We ran DFT-LDA on the (11-20) face of CsClF₆ (space group R-3, no. 148) (3.9-Å-thick slab) and found that its surface energy σ is 0.19 J/m². We ran PET-MAD-S 1.6 (machine-learned potential) on the (010) face of RbFr₄Br₅ (space group Immm, no. 71) (7.3-Å-thick slab) and found that its surface energy σ is 0.09 J/m². We ran hybrid DFT (HSE06) on the (11-20) face of Al₃InPAs₃ (space group P3m1, no. 156) (8.1-Å-thick slab) and found that its surface energy σ is 0.62 J/m². When the (010) surface of Ga3NP2 (space group Imm2) (16.4 Å film) is calculated with DFT (PBEsol), the surface energy σ is 0.89 J/m². When the (010) surface of Ca3Zn4 (space group Immm) (11.1 Å film) is calculated with DFT (PBEsol), the surface energy σ is 0.88 J/m². We ran r²SCAN+rVV10+SOC on the (110) face of Ga₃PtRu₂ (space group P4/mmm, no. 123) (8.6-Å-thick slab) and found that its surface energy σ is 1.85 J/m². When the (010) face of Al₄GaP₄As (space group Cm, no. 8) (7.8-Å-thick slab) is calculated with TM (remark: doubtful: it includes the strain energy of another functional's geometry), the surface energy σ is 0.95 J/m². When the (010) face of Zn₃Mg₂SSe₄ (space group Cm, no. 8) (6.0-Å-thick slab) is calculated with r²SCAN+SOC (remark: doubtful: it includes the strain energy of another functional's geometry), the surface energy σ is 0.52 J/m².